Computed values

NiPt in Pm3̄m, constrained to the NiAl lattice
functional: PET-OMat-S (machine-learned potential)
elastic constant C11: 281.9 GPa
elastic constant C12: 370.9 GPa
elastic constant C44: 204.6 GPa